Simulation summary

formula & symmetry & system & theory & remark & result & experiment \\
\hline
PdMn & Pm-3m & at p = 10 GPa & MS2 & - & density of states within about 0.2 eV of the Fermi level 0.471 states/eV per atom; mean Fermi velocity 6.906 10⁵ m/s; spin polarisation near the Fermi level -38.27 %; largest spin moment on one atom 3.880 μB & PdMn (CuAuI type, P4/mmm) at ambient pressure: ordered moment = 4.4 μB (for Mn, 298 K, neutron diffraction) \\
HfWTi$_2$O$_8$ & Pmmm & biaxially strained by +0.8% in the (001) plane & DFT (PBEsol) & - & energy relative to the unstrained cell 2.267 meV/atom; mean in-plane stress, positive in tension 4.448 GPa & - \\
ordered Hf$_{0.5}$Zr$_{0.5}$Si$_{0.5}$Ge$_{0.5}$ & Pmma & - & DFT (PBE) & - & density 8.249 g/cm³; mean distance to the nearest neighbour 2.740 Å; lattice constant a 7.580 Å; lattice constant b 3.945 Å; lattice constant c 4.987 Å; mean distance from the Zr site to its 12 nearest neighbours 3.017 Å & - \\
ordered BaZr$_{0.5}$Ti$_{0.5}$O$_3$ & P4/mmm & at p = 16 GPa & PET-OMat-S+D3(BJ) (machine-learned potential) & - & volume 13 Å³/atom & - \\
Cs$_4$GaTaCl$_{12}$ & R-3m & - & SevenNet-0 (machine-learned potential) & - & formation energy -1.7 eV/atom & - \\
Ba2CoMoO6 (barium cobalt molybdenum oxide) & Fm-3m & +1% (001) biaxial strain & r2SCAN meta-GGA & doubtful: the cells may differ in a second way, such as a distortion that only some of them made, so their differences needn't come from the stated change & density 6.654 g/cm³; mean distance to the nearest neighbour 2.126 Å; shortest distance from Mo to its first shell of neighbours 1.934 Å; longest distance from Mo to its first shell of neighbours 1.946 Å; strain normal to the (001) plane -1.685 % & - \\
FePt$_2$Ni$_9$ & P4/mmm & under uniaxial strain of +2% in the [001] direction, other dimensions fixed & DFT-LDA & - & magnetic moment 0.7 μB/atom & - \\
Hf$_2$TiNbO$_8$ & Cm & - & PW91 & doubtful & density of states within about 0.4 eV of the Fermi level 0.271 states/eV per atom; spin polarisation near the Fermi level 67.45 % & - \\
IrSi & P213 & - & DFT (PBEsol) & - & density 13.83 g/cm³; mean distance to the nearest neighbour 2.470 Å; lattice constant a 4.730 Å; mean distance from the Ir site to its 7 nearest neighbours 2.528 Å & IrSi (Pnma): density = 13.1 g/cm³ \\
Sc$_2$InN$_3$ & Immm & under uniaxial strain of -1% in the [010] direction & DFT (PBE) & doubtful & hole mass (harmonic mean over directions) 0.487 m_e & - \\
chalcopyrite CuBS$_2$ & - & +2.4% biaxial (001) strain at constant perpendicular cell length & GLLB-SC & - & hole mass (harmonic mean over directions) 0.610 m_e & - \\
KLi2AuO2 & P1 & - & PBE+D3 & doubtful: it includes the strain energy of another functional's geometry & energy relative to the I4mm order 58.88 meV/atom & - \\
Mn3PtAu2Sb3 & P3m1 & - & r2SCAN meta-GGA & - & calculated band gap 0.0 eV & - \\
ordered Cd$_{0.5}$Mg$_{0.5}$CS$_3$ & R-3 & biaxially strained by +1% in the (0001) plane & revTPSS & - & hole mass (harmonic mean over directions) 1.131 m_e & - \\
rhombohedral Sb & R-3m & -0.5% uniaxial strain along [11-20] & DFT (PBE) & - & calculated band gap 0.0 eV & unstrained Sb (amorphous): band gap = 0.1 eV \\
ordered Ge$_{0.5}$Si$_{0.5}$P & Cm & biaxially strained by +4.5% in the (010) plane & DFT (PBEsol) & - & density of states within about 0.2 eV of the Fermi level 0.215 states/eV per atom; mean Fermi velocity 11.88 10⁵ m/s; energy relative to the unstrained cell 40.71 meV/atom; mean in-plane stress, positive in tension 8.026 GPa & - \\
Hf$_8$N$_5$ & P-4m2 & under uniaxial strain of +2.4% in the [001] direction & rSCAN & - & density of states within about 0.4 eV of the Fermi level 0.414 states/eV per atom & - \\
PtS2 & P-3m1 & - & r²SCAN+rVV10 & doubtful: it includes the strain energy of another functional's geometry & formation energy -0.5 eV/atom & formation enthalpy = -108.8 kJ/mol \\
In$_6$P$_5$As & P3m1 & - & DFT (PBE) & doubtful: the gap is so narrow that the bands may be inverted & hole mass (harmonic mean over directions) 0.083 m_e & - \\
GeBi2Se2Te2 & Pmm2 & - & PET-OMAD-S (machine-learned potential) & - & lowest optical phonon at the zone centre (negative if imaginary) -111.3 cm⁻¹ & - \\
Sr2HfRuO6 (strontium hafnium ruthenium oxide) & C2/m & +0.5% (100) biaxial strain & DFT (PBEsol) & - & density of states within about 0.2 eV of the Fermi level 0.270 states/eV per atom; spin polarisation near the Fermi level -93.48 %; largest spin moment on one atom 1.382 μB; energy relative to the unstrained cell 0.705 meV/atom; mean in-plane stress, positive in tension 2.074 GPa & - \\
ordered WS$_{0.75}$Se$_{1.25}$ & P3m1 & biaxially strained by -2% in the (0001) plane & PBE+D3(BJ) & - & volume 18 Å³/atom & - \\
CaMgF4 & Cmc21 & - & RPBE & - & calculated smallest direct gap 7.057 eV & - \\
ilmenite-type MgSnO$_3$ & R-3 & at p = 2.5 GPa & DFT-LDA & - & hole mass (harmonic mean over directions) 1.906 m_e & - \\
ordered AlAs$_{0.5}$Sb$_{0.5}$ & R3m & - & DFT-LDA & - & volume 25 Å³/atom & - \\
Ge$_2$InSbSe$_5$ & R3m & - & r²SCAN+rVV10 & - & density 5.702 g/cm³; mean distance to the nearest neighbour 2.692 Å; lattice constant a 3.947 Å; lattice constant c 50.30 Å; mean distance from the Se site to its first shell of neighbours 2.832 Å & - \\
LaAlTa$_2$O$_8$ & C2 & biaxially strained by -1% in the (100) plane & DFT (PBE) & - & energy relative to the unstrained cell 2.057 meV/atom; mean in-plane stress, positive in tension -2.167 GPa & - \\
CdMg3O4 & Pm & - & r2SCAN meta-GGA & - & electron effective mass 0.33 m_e & - \\
MnNbO$_4$ & Cmmm & at p = 15 GPa & DFT (PBEsol) & - & lattice constant a 6.350 Å; lattice constant b 6.445 Å; lattice constant c 2.883 Å; density 5.962 g/cm³; mean distance to the nearest neighbour 1.890 Å; mean distance from the Mn site to its 6 nearest neighbours 1.879 Å & MnNbO4 (rutile, P42/mnm) at ambient pressure: density = 5.02 g/cm³ (293 K, pycnometry) \\
HfTa$_2$NbO$_8$ & Imm2 & under uniaxial strain of -2% in the [010] direction & DFT (PBEsol) & - & volume 12 Å³/atom & - \\
ordered ZnSn$_{0.5}$Ge$_{0.5}$O$_3$ & R3 & - & DFT (PBE) & - & lattice constant a 5.215 Å; lattice constant c 14.09 Å; density 6.276 g/cm³; mean distance to the nearest neighbour 1.972 Å; shortest distance from O to its first shell of neighbours 1.908 Å; longest distance from O to its first shell of neighbours 2.281 Å & - \\
Eu$_4$Ag$_3$InAs$_4$ & P-6m2 & at p = 1.5 GPa & DFT-LDA & - & largest spin moment on one atom 6.559 μB & - \\